Calculated properties

At the TPSS level, CSi2O6 [#21] (under an applied pressure of 12 GPa) shows a calculated min. direct gap of 6.607 eV.
At the DFT-HSE06 level, Hf2ZrTiO8 [P2/m] (+0.5% uniaxial strain along [001]) shows a calculated min. direct gap of 3.977 eV.